Simulation summary

Formula  Symmetry  System  Method  Remark  Result  experimental value
CuSn3O4  No. 99  -  rev-vdW-DF2  -  density 5.996 g/cm³; mean distance to the nearest neighbour 2.136 Å; lattice constant a 3.844 Å; lattice constant c 9.066 Å; mean distance from the Cu site to its 4 nearest neighbours 1.955 Å  -
Ag2CuAl  No. 25  -  r²SCAN  -  density 8.376 g/cm³; mean distance to the nearest neighbour 2.712 Å; lattice constant a 4.459 Å; lattice constant b 5.549 Å; lattice constant c 4.908 Å; mean distance from the Al site to its 12 nearest neighbours 2.774 Å  -
Ba2LiGaO4  P4/mmm  -  PBEsol  -  density 5.537 g/cm³; mean distance to the nearest neighbour 2.080 Å; lattice constant a 3.977 Å; lattice constant c 7.874 Å; mean distance from the Ga site to its 6 nearest neighbours 2.050 Å  -
HfTa3Si4  Pmm2  at 2.5 GPa  PBE  -  density 10.62 g/cm³; change in volume -1.554 %  -
Cd2AsI  No. 156  -  PBE  -  density 4.921 g/cm³; mean distance to the nearest neighbour 2.714 Å; lattice constant a 4.570 Å; lattice constant c 7.960 Å; mean distance from the I site to its 4 nearest neighbours 3.223 Å  -
Li3Ag  Fm-3m  +1.6% biaxial strain in the (001) plane  PBEsol  -  density 3.291 g/cm³; mean distance to the nearest neighbour 2.764 Å; shortest distance from Ag to its first shell of neighbours 2.764 Å; longest distance from Ag to its first shell of neighbours 2.764 Å; strain normal to the (001) plane -2.552 %  -
Mg2CuZnO4  No. 160  -  PBE  -  density 5.116 g/cm³; mean distance to the nearest neighbour 2.130 Å; lattice constant a 3.029 Å; lattice constant c 29.60 Å; mean distance from the Cu site to its 6 nearest neighbours 2.153 Å  -
rocksalt RbCl  No. 225  under biaxial strain of +1.5% in the (001) plane  PBEsol  -  density 2.793 g/cm³; mean distance to the nearest neighbour 3.259 Å; shortest distance from Rb to its first shell of neighbours 3.259 Å; longest distance from Rb to its first shell of neighbours 3.321 Å; strain normal to the (001) plane -0.406 %  unstrained RbCl (cubic, Fm-3m): density 2.8 g/cm³ (given as specific gravity)
TaNbS5  No. 31  -  PBE  -  density 3.206 g/cm³; mean distance to the nearest neighbour 2.267 Å; lattice constant a 4.599 Å; lattice constant b 6.734 Å; lattice constant c 14.52 Å; mean distance from the S site to its first shell of neighbours 2.518 Å  -
3R graphite (C)  -  starting from the C2/m structure  rev-vdW-DF2  -  density 2.285 g/cm³; mean distance to the nearest neighbour 1.424 Å; lattice constant a 2.466 Å; lattice constant c 9.946 Å; shortest distance from C to another atom 1.424 Å  a = 2.461, c = 10.062 Å (rhombohedral graphite); C (hexagonal, P63/mmc): density 2.27 g/cm³ (293 K)
TiSi2O6  No. 21  -  LDA  -  density 2.387 g/cm³; mean distance to the nearest neighbour 1.634 Å; lattice constant a 5.123 Å; lattice constant b 9.369 Å; lattice constant c 5.798 Å; mean distance from the Ti site to its 4 nearest neighbours 1.790 Å  -
Mg6As3P  No. 166  -  PBEsol  -  density 2.914 g/cm³; mean distance to the nearest neighbour 2.615 Å; lattice constant a 8.592 Å; lattice constant c 10.73 Å; mean distance from the Mg site to its 4 nearest neighbours 2.649 Å  -
PbSi  No. 225  -  PBE  -  density 7.754 g/cm³; mean distance to the nearest neighbour 2.932 Å; lattice constant a 5.863 Å; shortest distance from Pb to another atom 2.932 Å  -
VSnTe4  No. 10  -  PBE+D3(BJ)  -  density 6.845 g/cm³; mean distance to the nearest neighbour 2.730 Å; lattice constant a 6.013 Å; lattice constant b 3.735 Å; lattice constant c 7.372 Å; β of the conventional cell 94.85 °  -
Au8WSSe6  No. 156  -  rVV10  -  density 9.377 g/cm³; mean distance to the nearest neighbour 2.560 Å; lattice constant a 4.224 Å; lattice constant c 25.96 Å; mean distance from the Au site to its first shell of neighbours 2.698 Å  -
Hg2Cd5S6Te  No. 160  -  PBEsol  -  density 5.801 g/cm³; mean distance to the nearest neighbour 2.549 Å; lattice constant a 4.197 Å; lattice constant c 72.24 Å; mean distance from the Cd site to its 4 nearest neighbours 2.585 Å  -
Pb3SnTi2O9  No. 8  -  PBEsol  -  density 8.452 g/cm³; mean distance to the nearest neighbour 2.030 Å; lattice constant a 9.944 Å; lattice constant b 5.600 Å; lattice constant c 6.918 Å; β of the conventional cell 91.64 °  -
In2GaPSb2  No. 44  -  PBEsol  -  density 5.417 g/cm³; mean distance to the nearest neighbour 2.625 Å; lattice constant a 4.334 Å; lattice constant b 4.368 Å; lattice constant c 18.59 Å; mean distance from the Ga site to its 4 nearest neighbours 2.564 Å  -
TiReS2Se2  No. 187  -  rev-vdW-DF2  -  density 6.369 g/cm³; mean distance to the nearest neighbour 2.479 Å; lattice constant a 3.353 Å; lattice constant c 12.22 Å; mean distance from the Ti site to its 6 nearest neighbours 2.542 Å  -
Sc2B2SbP3  No. 42  -  PBEsol  -  density 3.732 g/cm³; mean distance to the nearest neighbour 2.151 Å; lattice constant a 6.396 Å; lattice constant b 7.040 Å; lattice constant c 12.90 Å; mean distance from the Sc site to its 4 nearest neighbours 2.663 Å  -
Ba2ScTaO6  No. 123  -  LDA  -  density 7.291 g/cm³; mean distance to the nearest neighbour 2.153 Å; lattice constant a 4.063 Å; lattice constant c 8.229 Å; mean distance from the Sc site to its 6 nearest neighbours 2.079 Å  -
HfSiC2  R3m  -  PBEsol  -  density 7.384 g/cm³; mean distance to the nearest neighbour 1.964 Å; lattice constant a 3.281 Å; lattice constant c 16.68 Å; mean distance from the Hf site to its 4 nearest neighbours 2.121 Å  -
SnZnTe2  No. 59  under 4 GPa pressure  rev-vdW-DF2  -  density 7.098 g/cm³; mean distance to the nearest neighbour 2.895 Å; mean distance from the Zn site to its 3 nearest neighbours 2.830 Å  -
L12 PdCu3  No. 221  -  PBE  -  density 9.562 g/cm³; mean distance to the nearest neighbour 2.632 Å; lattice constant a 3.723 Å; mean distance from the Cu site to its 12 nearest neighbours 2.632 Å  a = 3.662 Å (α', ordered Cu3Au type)
Mn6Ni2CN  P4/mmm  -  PBE  -  density 6.967 g/cm³; mean distance to the nearest neighbour 2.074 Å; lattice constant a 3.836 Å; lattice constant c 7.661 Å; mean distance from the Ni site to its 12 nearest neighbours 2.711 Å  -
PbSi2N4  No. 6  -  PBEsol  -  density 6.232 g/cm³; mean distance to the nearest neighbour 1.830 Å; lattice constant a 7.608 Å; lattice constant b 3.091 Å; lattice constant c 8.060 Å; β of the conventional cell 116.1 °  -
Hf2TiO6  No. 164  -  r²SCAN  -  density 9.078 g/cm³; mean distance to the nearest neighbour 2.111 Å; lattice constant a 3.524 Å; lattice constant c 8.518 Å; mean distance from the Ti site to its 8 nearest neighbours 2.107 Å  -
SrTl  No. 221  -  PBE  doubtful  density 6.955 g/cm³; mean distance to the nearest neighbour 3.564 Å; mean distance from the Tl site to its 8 nearest neighbours 3.564 Å  -
Sn6Te5Se  No. 38  -  rev-vdW-DF2  -  density 6.378 g/cm³; mean distance to the nearest neighbour 2.913 Å; lattice constant a 13.55 Å; lattice constant b 4.465 Å; lattice constant c 12.30 Å; mean distance from the Te site to its 5 nearest neighbours 3.149 Å  -
Fe3Pd  No. 65  under 3 GPa pressure  PBE  -  density 8.960 g/cm³; mean distance to the nearest neighbour 2.474 Å; shortest distance from Pd to another atom 2.569 Å  -
WSeTe  P-6m2  -  rev-vdW-DF2  -  density 9.430 g/cm³; mean distance to the nearest neighbour 2.644 Å; lattice constant a 3.415 Å; mean distance from the W site to its 6 nearest neighbours 2.644 Å  -
anti-bixbyite Be3P2  -  -  r²SCAN  -  density 2.231 g/cm³; mean distance to the nearest neighbour 2.176 Å; lattice constant a 10.20 Å; mean distance from the Be site to its 4 nearest neighbours 2.200 Å  density 2.25 g/cm³ (α), a = 10.15 Å (α)